First-principles data

| compound | space group | system | theory | result |
|---|---|---|---|---|
| PdAuIn2 | P4/mmm | under 10 GPa | r2SCAN+rVV10 | N(E) within ~0.2 eV of EF 0.240 states/eV per atom; average Fermi velocity 11.56 10⁵ m/s |
| ZrNb3C2N2 | Pmmm | - | WC | N(E) within ~0.2 eV of EF 0.386 states/eV per atom |
| LaScGa2 | P4/mmm | under uniaxial strain of -1% in the [001] direction | HSE06 hybrid DFT | N(E) within ~0.2 eV of EF 0.452 states/eV per atom; average Fermi velocity 4.978 10⁵ m/s |
| Sr4ZnTl | P4/mmm | - | r2SCAN+SOC | N(E) within ~0.2 eV of EF 0.765 states/eV per atom |
| ZrNi2P2 | I4/mmm | (100)-plane biaxial strain: +1% | HSE06 hybrid DFT | N(E) within ~0.2 eV of EF 0.186 states/eV per atom; E(ε) − E(0) 2.879 meV per atom; mean in-plane stress σ∥ (positive = tensile) 3.594 GPa |
| Ta2Ru2CN3 | Pmm2 | - | HSE12s | N(E) within ~0.2 eV of EF 0.286 states/eV per atom |
| Ag5Sn | R32 | - | rVV10 | N(E) within ~0.2 eV of EF 0.276 states/eV per atom |
| CaHg2Sb2 | P-3m1 | - | LDA (VWN) | N(E) within ~0.2 eV of EF 0.160 states/eV per atom |
| VRu2Zn | Fm-3m | under 10 GPa | SCAN | N(E) within ~0.2 eV of EF 0.767 states/eV per atom; average Fermi velocity 3.604 10⁵ m/s |
| NbPt2Se3Te3 | P3m1 | - | rev-vdW-DF2 | N(E) within ~0.2 eV of EF 0.420 states/eV per atom |
| MgRhSi | P-62m | in the unit cell of MgRhGa | HSE06 hybrid DFT | N(E) within ~0.2 eV of EF 0.321 states/eV per atom |
| IrNiCu | I4mm | under 5 GPa | r2SCAN+SOC | N(E) within ~0.2 eV of EF 1.219 states/eV per atom; average Fermi velocity 2.586 10⁵ m/s |